{"formula": "Cd2Hg3S3Se2", "sg": "Imm2", "case": "-2.4% (001) biaxial strain", "xc": "r2SCAN meta-GGA", "strain energy [meV/atom]": 4.195, "half-trace of the in-plane stress tensor (compression negative) [GPa]": -1.050}
{"formula": "Li-Ta-Ir-Al compound LiTaIrAl", "sg": "F-43m", "case": "+4.5% (001) biaxial strain", "xc": "r²SCAN+D3(BJ)", "strain energy [meV/atom]": 49.26, "half-trace of the in-plane stress tensor (compression negative) [GPa]": 11.98}
{"formula": "Ga2SeS", "sg": "R3m", "case": "-0.5% uniaxial strain along [1-100]", "xc": "DFT-LDA", "strain energy [meV/atom]": 0.178, "uniaxial stress σ (positive in tension) [GPa]": -0.503}
{"formula": "ordered ZnS0.5Se0.5", "sg": "P3m1", "case": "+1% (0001) biaxial strain", "xc": "PET-OMAD-S (machine-learned potential)", "strain energy [meV/atom]": 1.807, "half-trace of the in-plane stress tensor (compression negative) [GPa]": 1.368}
{"formula": "Ga3Al2AsSb4", "sg": "Imm2", "case": "uniaxial strain ∥ [010]: -0.75%", "xc": "PET-OMat-S (machine-learned potential)", "strain energy [meV/atom]": 0.390, "uniaxial stress σ (positive in tension) [GPa]": -0.582}
{"formula": "In3Al2P3As2", "sg": "Imm2", "case": "+1% (001) biaxial strain", "xc": "GFN1-xTB (tight binding)", "strain energy [meV/atom]": 0.947, "half-trace of the in-plane stress tensor (compression negative) [GPa]": 0.613}
{"formula": "alpha-As2Te3", "sg": "C2/m", "case": "-4.5% uniaxial strain along [001], other dimensions held", "xc": "SCAN+rVV10", "strain energy [meV/atom]": 9.503, "uniaxial stress σ (positive in tension) [GPa]": -2.396}
{"formula": "ordered Cd0.5Zn0.5S", "sg": "P3m1", "case": "+1% (0001) biaxial strain", "xc": "r2SCAN meta-GGA", "strain energy [meV/atom]": 1.357, "half-trace of the in-plane stress tensor (compression negative) [GPa]": 1.069}
{"formula": "zinc-blende mercury sulfide", "case": "under uniaxial strain of +1% in the [001] direction, other dimensions fixed", "xc": "PBEsol+D3", "strain energy [meV/atom]": 0.582, "uniaxial stress σ (positive in tension) [GPa]": 0.765}
{"formula": "anticotunnite lithium sulfide", "case": "-1.5% (100) biaxial strain", "xc": "DFT (PBEsol)", "strain energy [meV/atom]": 2.173, "half-trace of the in-plane stress tensor (compression negative) [GPa]": -1.704}
{"formula": "tellurantimony (antimony telluride)", "case": "sheared by +3.6% between the [11-20] and [0001] axes", "xc": "DFT-LDA", "strain energy [meV/atom]": 5.257, "tangential stress [GPa]": 1.452}
{"formula": "Rb2SCl6", "sg": "Fm-3m", "case": "uniaxial strain ∥ [111]: +0.5%", "xc": "PET-OMat-S (machine-learned potential)", "strain energy [meV/atom]": 0.041, "uniaxial stress σ (positive in tension) [GPa]": 0.094}
{"formula": "geikielite (magnesium titanate)", "case": "uniaxial strain ∥ [0001]: -3%", "xc": "vdW-DF-cx", "strain energy [meV/atom]": 6.904, "uniaxial stress σ (positive in tension) [GPa]": -6.800}
{"formula": "barium strontium nickel silicide BaSr3Ni4Si4", "sg": "I4mm", "case": "biaxially strained by +2.25% in the (100) plane, cell otherwise fixed", "xc": "PET-OMAD-S (machine-learned potential)", "strain energy [meV/atom]": 12.86, "half-trace of the in-plane stress tensor (compression negative) [GPa]": 0.579}
{"formula": "Bi2GeO5", "sg": "Cmc2_1", "case": "+0.75% (100) biaxial strain", "xc": "r2SCAN meta-GGA", "strain energy [meV/atom]": 0.535, "half-trace of the in-plane stress tensor (compression negative) [GPa]": 0.756}
{"formula": "zinc-blende magnesium selenide", "case": "biaxially strained by +2.4% in the (111) plane, cell otherwise fixed", "xc": "DFT (PBEsol)", "strain energy [meV/atom]": 9.807, "half-trace of the in-plane stress tensor (compression negative) [GPa]": 2.430}
{"formula": "Cd4Zn3S5Te2", "sg": "R3m", "case": "+0.5% (0001) biaxial strain", "xc": "DFT (PBEsol)", "strain energy [meV/atom]": 0.359, "half-trace of the in-plane stress tensor (compression negative) [GPa]": 0.462}
{"formula": "Zn4As2IBr", "sg": "I-4", "case": "+0.8% (100) biaxial strain", "xc": "DFT (PBEsol)", "strain energy [meV/atom]": 0.490, "half-trace of the in-plane stress tensor (compression negative) [GPa]": 0.382}
{"formula": "Ga2NP", "sg": "R3m", "case": "+1.5% (0001) biaxial strain", "xc": "DFT (PBEsol)", "strain energy [meV/atom]": 4.890, "half-trace of the in-plane stress tensor (compression negative) [GPa]": 3.266}
{"formula": "Ga2AlNP2", "sg": "Imm2", "case": "-3% (001) biaxial strain", "xc": "r2SCAN meta-GGA", "strain energy [meV/atom]": 17.95, "half-trace of the in-plane stress tensor (compression negative) [GPa]": -5.921}
{"formula": "Mg2C", "sg": "Fm-3m", "case": "+2.25% biaxial strain in the (110) plane", "xc": "PET-OMat-S (machine-learned potential)", "strain energy [meV/atom]": 7.001, "half-trace of the in-plane stress tensor (compression negative) [GPa]": 3.761}
{"formula": "wurtzite CdS", "sg": "P63mc", "case": "-1.5% uniaxial strain along [1-100]", "xc": "DFT-LDA", "strain energy [meV/atom]": 0.832, "uniaxial stress σ (positive in tension) [GPa]": -0.726}
{"formula": "orthorhombic perovskite bismuth indate", "sg": "Pna2_1", "case": "+0.5% (010) biaxial strain", "xc": "r2SCAN meta-GGA", "strain energy [meV/atom]": 0.381, "half-trace of the in-plane stress tensor (compression negative) [GPa]": 0.866}
{"formula": "lithium iodide", "sg": "P-3m1", "case": "uniaxial strain ∥ [1-100]: +0.5%", "xc": "vdW-DF2", "strain energy [meV/atom]": 0.031, "uniaxial stress σ (positive in tension) [GPa]": 0.072}
{"formula": "ordered Mg0.5Cd0.5S", "sg": "P-4m2", "case": "-1.2% (001) biaxial strain", "xc": "PET-OMat-S+D3(BJ) (machine-learned potential)", "strain energy [meV/atom]": 1.027, "half-trace of the in-plane stress tensor (compression negative) [GPa]": -0.584}
{"formula": "hexagonal zinc telluride", "sg": "P6_3mc", "case": "-2.4% (10-10) biaxial strain", "xc": "vdW-DF3-opt1", "strain energy [meV/atom]": 10.93, "half-trace of the in-plane stress tensor (compression negative) [GPa]": -2.350}
{"formula": "W3MoS4O4", "sg": "Pm", "case": "-3% uniaxial strain along [100], other dimensions held", "xc": "r²SCAN+D3(BJ)", "strain energy [meV/atom]": 15.96, "uniaxial stress σ (positive in tension) [GPa]": -12.00}
{"formula": "Ga3P2As", "sg": "P3m1", "case": "+3% (0001) biaxial strain", "xc": "PBEsol+D3(BJ)", "strain energy [meV/atom]": 20.92, "half-trace of the in-plane stress tensor (compression negative) [GPa]": 5.125}
{"formula": "D022 TaPd3", "sg": "I4/mmm", "case": "+3% (001) biaxial strain", "xc": "CHGNet 0.3.0 (machine-learned potential)", "strain energy [meV/atom]": 8.574, "half-trace of the in-plane stress tensor (compression negative) [GPa]": 2.974}
{"formula": "A15 trichromium silicide", "case": "-1.2% (110) biaxial strain", "xc": "PET-OMat-S (machine-learned potential)", "strain energy [meV/atom]": 5.091, "half-trace of the in-plane stress tensor (compression negative) [GPa]": -6.068}
{"formula": "In3GaPSb3", "sg": "Pm", "case": "sheared by +3% between the [001] and [010] axes", "xc": "SOGGA", "strain energy [meV/atom]": 2.077, "tangential stress [GPa]": 0.747}
{"formula": "Cs2Ga2As2O", "sg": "C2/m", "case": "sheared by +6.75% between the [100] and [010] axes", "xc": "SevenNet-l3i5 (machine-learned potential)", "strain energy [meV/atom]": 4.979, "tangential stress [GPa]": 0.832}